{"formula": "orthorhombic PtSr4", "sg": "Cmce, #64", "case": "element: Pt", "xc": "r2SCAN, initial state alone", "average platinum 4f7/2 XPS binding energy (initial-state estimate) [eV]": 70.62, "site-to-site spread (max − min) of Pt 4f7/2 binding energies in the initial-state approximation [eV]": 0.00}
{"formula": "cubic PtMo24W7", "sg": "Fm-3m, #225", "case": "element: Pt", "xc": "r2SCAN, initial state alone", "average platinum 4f7/2 XPS binding energy (initial-state estimate) [eV]": 71.77, "site-to-site spread (max − min) of Pt 4f7/2 binding energies in the initial-state approximation [eV]": 0.00}